DFT results

Formula & Symmetry & Theory & Formation energy from the elements [eV per atom] & measured \\
\hline
Cr$_2$Ti$_3$GeO$_{11}$ & P$\bar{1}$, #2 & r2SCAN+U & -2.76 & - \\
PaAu$_2$Sn & P6$_3$/mmc, #194 & r²SCAN & -0.45 & - \\
ScOsGe & P$\bar{6}$2m, #189 & GGA-PBEsol & -0.67 & - \\
Na$_4$TeI$_2$ & I4/mmm, #139 & r2SCAN+rVV10 & -1.24 & - \\
ordered Mg$_{0.125}$Hg$_{0.5}$Cd$_{0.375}$ & I4/mmm, #139 & r²SCAN & -0.03 & - \\
MnNi$_8$ & I4/mmm, #139 & r²SCAN & -0.08 & - \\
BaMg$_6$Si$_2$As$_2$ & I4/mmm, #139 & r²SCAN & -0.62 & - \\
zinc-blende aluminium arsenide & F$\bar{4}$3m, #216 & r2SCAN+rVV10 & -0.61 & formation enthalpy -27.8 kcal/mol (298 K) \\
ordered NbSe$_{0.25}$S$_{0.75}$ & P$\bar{6}$m2, #187 & r²SCAN & -0.97 & - \\
CaAu$_2$O$_4$ & I4$_1$/a, #88 & r2SCANh & -1.19 & - \\
indium(II) sulfide & R3m, #160 & r2SCAN+rVV10 & -0.69 & InS (Pnnm): formation enthalpy -140.6 kJ/mol (298 K) \\
Y$_2$GaRuO$_6$ & P2$_1$/c, #14 & r²SCAN & -2.70 & - \\